Calculated properties

Calculations on CaMg2P2 in P-3m1 with an optimally tuned hybrid yield a calculated band gap Eg of 2.4 eV.

Calculations on Ac1 Ag1 Po2 in P21/c with HSE06 hybrid DFT yield a calculated band gap Eg of 0.8 eV.